DFT results

With MACE-MPA-0 (machine-learned potential), we obtain for triclinic CdHg₄MgS₂Se₄ (P1, No. 1) a lowest zone-center optical phonon frequency (negative if imaginary) of 22.41 cm⁻¹. With MACE-MPA-0 (machine-learned potential), we obtain for PrScOS2 (P4/nmm) a lowest zone-center optical phonon frequency (negative if imaginary) of 51.22 cm⁻¹.